orthorhombic Sc2TeS2 [Immm, No. 71], holes / r2SCAN + SOC (remark: The undoped crystal's own electrons and holes change the coefficient by 10 μV/K or more up to 10¹⁸ per cm³ at 900 K, and the second set's often at heavier doping and lower temperature too. Those values hang on the gap, and on giving electrons and holes the same relaxation time. r2SCAN usually makes a gap too narrow. HSE06 gives these bands a gap of 1.43 eV) / peak relaxation-time-normalized power factor at 300 K: 6.2 ×10¹⁰ W/(m K² s) / peak relaxation-time-normalized power factor at 600 K: 19 ×10¹⁰ W/(m K² s) / peak relaxation-time-normalized power factor at 900 K: 34 ×10¹⁰ W/(m K² s)